Calculated properties

compound, space group, method, highest principal refractive index at 633 nm
TiHf3Pb4O12, #6, "r²SCAN with the gap of HSE06, with independent particles", 2.40
orthorhombic Ta2Bi2SrO9, #36, "r²SCAN with the gap of HSE06, with independent particles", 2.25